Calculated properties

1. Si, Al_Si–Cr_i center, charge 0, spin 5/2, about C3v symmetry, nucleus: Si with 3 Si at 2.34 to 2.39 Å, 1 Al at 2.48 Å and 1 Cr at 2.73 Å, 2.73 Å from the atom with the most spin, mean of 3 alike: HSE06 (remark: the isotropic part lacks core polarization) isotropic part of the ²⁹Si hyperfine tensor 1.21 MHz, ²⁹Si anisotropic hyperfine parameter b (with A∥ = a + 2b) -1.56 MHz